DFT results

4H-silicon carbide (P6₃mc, No. 186), substitutional Ta on the Si site, polytype 4H, cubic (k) Si site, charge state +1, N_def = 1E20 cm^-3, direction-averaged, carrier scattering of phonons omitted by HSE06 (partly with r²SCAN force constants) + T-matrix and Boltzmann transport (remark: the same calculation in r2SCAN missed its lab check on dopants that give free carriers; the defect's scattering is probably a little low; from a small supercell, whose images affect the defect strongly) → lattice thermal conductivity at 300 K (with only the defect's force-constant change) 292 W/(m K)
polar orthorhombic (Pca21) Hf₀.₅Zr₀.₅O₂ with Sc on 6.25% of the cation sites and compensating vacancies on 1.56% of the O sites, biaxially strained (-2%) (111) film, single Hf₁₅Zr₁₅Sc₂O₆₃ SQS, coherent polarization reversal by exchange of the polar and nonpolar spacer layers by r²SCAN+rVV10 (remark: this method missed its lab check; real films switch at far lower fields) → intrinsic coercive field from the path's steepest slope (forward) 10.0 MV/cm, intrinsic coercive field from the path's steepest slope (backward) 9.1 MV/cm
a-In-Ga-O (cation ratio In:Ga = 2:1), O atom (bonded to 1 In and 2 Ga; 3.88 Å from the defect) at an O vacancy (charge +2; the missing O was bonded to 3 In and 1 Ga; nearest metals Ga at 2.1 Å, In at 2.2 Å, In at 2.6 Å, In at 2.6 Å and Ga at 3.3 Å) by DFT-r2SCAN (remark: not checked against measurements; a learned potential made the glass; without the cell's charged background, about 0.2 eV higher per unit of positive charge; with the core hole its sign may differ) → initial-state O 1s binding-energy shift (relative to its element's mean in the defect-free film) 0.94 eV, initial-state O 1s binding-energy shift (relative to the same atom without the defect) 0.47 eV
amorphous-phase Ga₂O₃, O atom (bonded to 3 Ga; 3.48 Å from the defect) at an O vacancy (charge +2; the missing O was bonded to 3 Ga; nearest metals Ga at 2.2 Å, Ga at 2.3 Å, Ga at 2.7 Å, Ga at 3.3 Å and Ga at 3.8 Å) by LAK on r²SCAN geometries (remark: such values missed their lab check; a learned potential made the glass) → quadrupole coupling C_Q of ¹⁷O 4.76 MHz
HfCl₄ on the Ru(0001) surface covered by one monolayer of H occupying fcc threefold hollows, non-dissociative adsorption, θ = 0.99 nm⁻² by r²SCAN+rVV10 (remark: not checked against measurements) → adsorption energy (negative if bound) -0.50 eV
TiO₂ with a rutile-type crystal structure, (110) film strained 25% of the way to the lattice of RuO2, space group Cmmm, the ideal rutile cell's axes a ≤ b by DFT (LDA) (remark: not checked against measurements; functionals disagree on whether it's polar; undoped rutile TiO2 comes out much too soft) → ionic polarization from formal charges 0.0 μC/cm²
gaseous SiH3(tBu), name: (tert-butyl)silane by binary-encounter-Bethe (BEB) theory on Hartree-Fock orbitals with an ωB97M-V threshold (remark: not checked against measurements) → peak total electron-impact ionization cross section 14.8 Å², electron energy at the peak of the ionization cross section 72 eV
α-Al2O3 (R-3c), Zr on Al's site, charge -1, spin 1, about C3 symmetry, nucleus: Al with 6 O at 1.81 to 1.99 Å, 3.63 Å from the atom with the most spin, mean of 3 alike by DD-PBE0 on HSE06 geometries → quadrupole coupling eQVzz/h of ²⁷Al -4.48 MHz, net spin on the atom (in its Voronoi cell) 0.004 electrons